CaZr2Zn9 (space group R-3m) by r²SCAN -> site moments (Zr) 0.56 μB
hexagonal La5Ge3S (space group P63/mcm, no. 193) by r²SCAN -> site moments (Ge) -0.04 μB
EuAgTiO4 (space group Pbcm) by r²SCAN -> site moments (Eu) 5.95 μB
NbNi7As2 (space group I4/mmm) by r²SCAN -> site moments (Nb) 0.07 μB
tetragonal Rb2NbBr2Cl4 (space group I4/mmm, no. 139) by r2SCAN+rVV10 -> site moments (Nb) 0.63 μB
triclinic C22H30CuN4O14S2 (space group P-1, no. 2) by r2SCAN+rVV10 -> site moments (Cu) 0.64 μB
tetragonal Y2MgFe2 (space group P4/mbm, no. 127) by r²SCAN -> site moments (Y) -0.27 μB, site moments (Mg) -0.09 μB, site moments (Fe) 2.63 μB
monoclinic Ca2CuRuO6 (space group C2, no. 5) by r²SCAN -> site moments (Cu) -0.88 μB, site moments (Ru) 1.34 μB
orthorhombic Sr12Zn5In (space group Immm, no. 71) by r²SCAN -> site moments (In) 0.05 μB
trigonal RbAgPuCl6 (space group P-31c, no. 163) by r2SCAN+U -> site moments (Pu) 3.89 μB
orthorhombic TiNbCo (space group Cmcm, no. 63) by r²SCAN -> site moments (Ti) -0.25 μB, site moments (Nb) -0.05 μB, site moments (Co) 1.49 μB
cubic TiVMoAl (space group F-43m, no. 216) by r²SCAN -> site moments (Ti) -0.63 μB, site moments (V) 1.29 μB, site moments (Mo) -0.37 μB